Calculated properties

PBEsol predicts that ordered Mg₀.₅Zn₂.₅Al₂N₄ (space group C2) has a mh* (harmonic average over directions) of 1.284 m_0.
Experiment gives ZnS (sphalerite, F-43m) a band gap of 3.6 eV (at Γ). LDA predicts that 9R-zinc(II) sulfide has a theoretical VBM–CBM gap of 2.10 eV.
PBE+rVV10L predicts that the (110) surface of BaSrO2 (space group P4/mmm) (13.6 Å film) has an electron affinity χ of 1.28 eV.
PBEsol+D3(BJ) predicts that a (112̄0) slab of zinc silicon nitride (ZnSiN₂) (space group P3m1) (9.1 Å thick layer) has an electron affinity χ of 4.09 eV.
rVV10 predicts that a two-dimensional structure of ordered BiSbSe₀.₅Te₂.₅ (space group Pm) (2-layer slab) (remark: doubtful) has an electron affinity χ of 4.68 eV.
r²SCAN gives P substituting for B in ThB2C (space group R-3m) (1 in 12) a substitution energy of 0.94 eV.
r²SCAN gives a Te-for-Sb substitution in ordered Ga₀.₅Al₀.₅As₀.₅Sb₀.₅ (space group Pmm2) (doped at 1 in 8, biaxially strained by -3% in the (001) plane (tetragonal {001})) (remark: doubtful: it includes the strain energy of another functional's geometry) a substitution energy of 0.35 eV.
HSE06@PBE predicts that Cl₃K₂Na(112̄0) (space group P3̄m1) (6.5 Å thick layer) has a theoretical lowest direct bandgap of 5.366 eV.
HSE06@PBE gives ordered Ge₀.₅Si₀.₅O₂ (space group P2₁) a theoretical maximum gap around the Fermi energy of 5.913 eV and a theoretical energy gap between occupied and unoccupied states of 5.913 eV.
PBE+D3(BJ) gives a Hg-for-Cd substitution (site 2 of 2) in Cd₂MgS₃ (space group P6₃mc) (site fraction 1/12) (remark: doubtful: it includes the strain energy of another functional's geometry) a substitution energy of 1.00 eV.
LDA predicts that a (100) thin film of B₂Ta₃ (approximately 9 Å thick, with Mo on the outermost Ta sites) has a DOS within ~0.2 eV of EF of 0.586 states/eV per atom.
Experiment gives undoped Ta2O5 (phase not stated) a band gap of 3.85 eV (crystalline). PBE predicts that a Hf-for-Ta substitution in tantalum(V) oxide (Ta₂O₅) (space group Pmmn) (25% Hf-doped) (remark: doubtful: the moment doesn't fit the electron count, so bands are partly filled on this k-mesh) has a theoretical maximum gap around the Fermi energy of 1.785 eV and a theoretical energy gap between occupied and unoccupied states of 0.000 eV.
LDA gives a neutral Ga-site vacancy (site 2 of 4) in Ga₂N₃Sc (space group P3m1) (simulation box of 48 atoms) (remark: doubtful: the moment doesn't fit the electron count, so bands are partly filled on this k-mesh) a theoretical maximum gap around the Fermi energy of 1.754 eV and a theoretical energy gap between occupied and unoccupied states of 0.000 eV.
PBE predicts that a neutral Se-site vacancy (next to 1 Bi and 2 Sb) in a sheet of BiSbSe₂Te (simulation box of 20 atoms) (remark: doubtful) has an electron affinity χ of 4.56 eV.
r²SCAN gives ordered InGa₀.₅Al₀.₅Se₀.₅S₂.₅ (space group P1) a formation energy of -0.81 eV per atom.
PBE predicts that a neutral Sn-site vacancy (site 1 of 2) in ordered Sn₀.₂Si₀.₈ (space group Cm) (simulation box of 30 atoms) has a mean outward NN displacement Δr around the defect of -0.365 Å and a displacement d_max of the most displaced host atom of 0.673 Å.
PBE gives Hf substituting for Ta in ferroelectric LiTaO3 (space group R3c) (1 in 8) a lattice parameter a of 5.206 Å, a unit cell dimension c of 14.00 Å, an avg. dopant–NN distance (6 neighbors) of 2.076 Å and a volume change per atom of 1.050 %.
SCAN gives CGe₂Si₅(100) (space group I4̄) (13.2 Å thick layer) an electron affinity χ of 4.50 eV.
PBEsol gives a neutral Sc vacancy (13-fold site) in Sc2CS (space group R3m) (28-atom cell) (remark: doubtful) a largest atomic spin magnetic moment of 0.691 μB.
LDA gives CoNiSi₄(112̄0) (space group R3̄m) (3.7 Å thick layer) (remark: doubtful) a DOS within ~0.2 eV of EF of 0.489 states/eV per atom.
r2SCAN+SOC gives H₆OsSr₂ (space group Fm3̄m) a CBM effective mass of 0.77 m_0.
PBEsol predicts that a C-for-B substitution in iron hemiboride (Fe₂B) (space group I4/mcm) (6.25% C-doped) has a lattice parameter a of 4.972 Å, a unit cell dimension c of 4.168 Å, an avg. dopant–NN distance (10 neighbors) of 2.115 Å and a volume change per atom of -0.207 %.
PET-OMat-S+D3(BJ) (machine-learned potential) gives BiI₆Sb (space group R3) (remark: without LO-TO splitting) a maximum zone-center phonon frequency (no LO-TO splitting) of 152 1/cm.
PW91 predicts that pyrite-type osmium diselenide(001) (11.9 Å thick layer) has an electron affinity χ of 4.66 eV.